Formula; Symmetry; System; Functional; Remark; Result
Au2MgO4; C2/c; Mg_Au^0, 28-atom cell, from the pure elements; r2SCAN; -; ΔE_f -3.38 eV
Ta4SrO11; P6_322; C_O (site 3 of 3), 1 in 22; PBEsol; -; "total spin moment per cell 2 μ_B; maximum spin magnetic moment on a single atom 1.031 μ_B"
CuY3Mg3Si2; P-62m; Cu_Y^0, 27-atom cell, from the pure elements; r2SCAN; -; ΔE_f 2.91 eV
ordered NbW0.2Mo0.8; P4/mmm; -; PBEsol; without LO-TO splitting; ω_max(Γ) 259 cm^-1
AgTaHf; P4/nmm; (100) slab, 13.5 Å film; PET-OMat-S (machine-learned potential); -; surface formation energy 1.89 J m⁻²
Sn2Cu2La3; Immm; (100) slab, 4.4 Å film; r2SCAN; -; "DOS near E_F (about ±0.2 eV) 0.616 states/eV per atom; spin polarization ratio near the Fermi energy 45.13 %; maximum spin magnetic moment on a single atom 0.076 μ_B"
Pb2HfNbO6; I4mm; neutral O vacancy (site 2 of 3), 30-atom cell; r2SCAN; -; "mean outward relaxation of the nearest neighbours around the defect -0.124 Å; largest atomic shift in the host crystal 0.207 Å"
ordered Ba0.5Ca0.5F; R-3m; (10-10) slab, 5.0 Å film; SOGGA; doubtful; WF 2.59 eV
Nb2WSi2; P4/mbm; -; WC; doubtful: it includes the strain energy of another functional's geometry; enthalpy of formation -0.53 eV atom⁻¹
Cs5HBr4; I4/mmm; -; mBEEF; doubtful: it includes the strain energy of another functional's geometry; enthalpy of formation -1.73 eV atom⁻¹
ZrNi4Cu; F-43m; neutral Cu vacancy, 24-atom cell; TM; -; DOS near E_F (about ±0.4 eV) 0.759 states/eV per atom
Mg3SeS2; Pm; -; HSE06; -; "mass density 2.514 g/cm³; mean nearest-neighbour (NN) spacing 2.468 Å; cell parameter a 7.063 Å; lattice parameter b 4.080 Å; c lattice constant 10.18 Å; conventional-cell β 103.4 deg"